First-principles data

formula	symmetry	system	method	remark	result
ZrPt6Ag	P4/mmm	-	r²SCAN	-	lattice parameter a 3.999 Å; c-axis length 7.997 Å; density ρ 17.78 g cm⁻³; ⟨d_NN⟩ 2.819 Å; shortest center-to-vertex distance in the Pt coordination polyhedron 2.815 Å; longest Pt–X distance (X = first-shell neighbor) 2.840 Å
Zr4V4SiGe3	Pm	-	PET-OMAD-S (machine-learned potential)	-	bulk modulus B_0 146 GPa
CdAl2Te4	P-42m	-	GGA-PBEsol	-	elastic modulus C13 22.78 GPa; elastic modulus C33 43.39 GPa; elastic modulus C44 19.82 GPa; Poisson's ratio (Voigt–Reuss–Hill average) 0.288; polycrystalline longitudinal sound velocity 3.308 km/s; aggregate shear-wave velocity V_S 1.805 km/s
Zr3Ru2Cu	P4/mmm	-	MACE-MPA-0 (machine-learned potential)	-	elastic modulus C44 39.97 GPa; Poisson's ratio (Voigt–Reuss–Hill average) 0.358; polycrystalline longitudinal sound velocity 4.973 km/s; aggregate shear-wave velocity V_S 2.341 km/s; Debye characteristic temperature from elastic data 301.3 K
beta-KrF2	P42/mnm	at 8 GPa	rVV10	-	softest optical mode frequency at q = 0 (negative if unstable) -59.43 cm^-1
Mn3S2Te	P6_3mc	-	SevenNet-l3i5 (machine-learned potential)	without LO-TO splitting	top zone-centre optical mode 285 cm^-1
Mg4IrPtAl2	P-6m2	at 4 GPa	GGA-PBEsol	-	mean atomic volume 16.8 Å3/atom
CrIn2Se2S2	Imma	FM state	GGA-PBEsol	-	net spin moment 0.45 μ_B/atom
ordered Ti0.25Zr0.75SSe	P3m1	ε = +1% along [1-100], all other strain components zero	r2SCAN+D3(BJ)	-	strain energy 0.857 meV per atom; σ_uniaxial (tensile > 0) 1.289 GPa
Ta5WRu4	P4/mmm	-	HSEsol	-	softest optical mode frequency at q = 0 (negative if unstable) 52.82 cm^-1
FePt2Zn	P4/mmm	(001) biaxial strain, ε = +2.4%	LDA	-	computed electronic band gap 0.00 eV
AgF2H	R-3m	-	SevenNet-0 (machine-learned potential)	-	elastic modulus C44 3.51 GPa; Poisson's ratio (Voigt–Reuss–Hill average) 0.453; polycrystalline longitudinal sound velocity 3.110 km/s; aggregate shear-wave velocity V_S 0.912 km/s; Debye characteristic temperature from elastic data 127.0 K
Ba3HfZr2P6	C2/m	-	HSE	-	mean atomic volume 24.6 Å3/atom
Cs2Tl3I2Br3	C2/m	-	GGA-PBEsol	-	electron effective mass 0.76 m_e
Ti2Au3	Cmcm	same cell size and shape as Ti2Pd3	r²SCAN	-	net spin moment 0.33 μ_B/atom
LiC2N3	Cmcm	-	DD-r2SCANH	-	computed electronic band gap 7.09 eV